DFT results

SrBeSi in P63/mmc
functional: the learned potential PET-MAD (at r²SCAN's structures)
E_f (MLIP): -0.351 eV per atom
energy in excess of the mixture or the other attempt from a machine-learned interatomic potential: 33 meV atom⁻¹
pressure predicted by a machine-learning interatomic potential for the DFT-relaxed cell: -0.4 GPa